DFT results

- BeSiCS, 2D slab: HSE03 (remark: doubtful) ionization energy 5.28 eV
- rhombohedral GeTe (11-20) surface, t_film = 6.3 Å: PBE ionization energy 4.95 eV
- rock-salt RbH (Fm-3m), (001) surface, 11.9 Å film: PBEsol ionization energy 3.46 eV
- ordered Ga0.5Al0.5P (11-20) surface (P3m1), t_film = 7.7 Å: PBE+D3(BJ) ionization energy 5.63 eV
- ordered Cs0.5Na0.5F (11-20) surface (R-3m), t_film = 5.7 Å: HSEsol ionization energy 6.55 eV
- BiSb3Se3Te3 (Pm), sheet, 1 layer: PBE+D3(BJ) (remark: doubtful) ionization energy 4.93 eV
- HfGeO4 (001) surface (I4_1/a), t_film = 10.4 Å: PBEsol ionization energy 7.59 eV
- ScInAlN3 (P3m1), (11-20) surface, 9.4 Å film: PBEsol ionization energy 4.24 eV